Calculated properties

compound	space group	theory	ΔH_mix relative to InGaAs2 (Cm) and AlGaAs2 (Cm) [meV/atom]
Al2InGa3As6	Cm	r2SCAN meta-GGA	3.855